First-principles data

## cubic silicon dicarbodiimide (Si(CN2)2) (space group Pn-3m)
r²SCAN results
E_hull: 222 meV/atom
cohesive energy: 5.79 eV per atom
density: 1.23 g/cm3

## hexagonal Pb1 Se2 Ta1 (space group P-6m2)
r²SCAN results
Pb 6s partial density of states at the Fermi level per eV per Pb atom: 0.056
Pb 6p partial density of states at the Fermi level per eV per Pb atom: 0.32
Ta 5d partial density of states at the Fermi level per eV per Ta atom: 1.07
Se 4p partial density of states at the Fermi level per eV per Se atom: 0.12

## orthorhombic F5 Pd2 Rb1 (space group Imma)
r²SCAN results
me* (DOS): 12 m_e
conduction band effective density of states Nc at 300 K: 1e+21 per cm³
splitting between the lowest CB and the next like-spin CB: 0.00 eV
mh*: 1.3 m_e
m*_DOS,h: 3.4 m_e
effective density of states in the valence band at 300 K: 1.6e+20 per cm³

## tetragonal Mn1 Nb1 Pt6 (space group P4/mmm)
r²SCAN results
V/N: 15.3 A^3/atom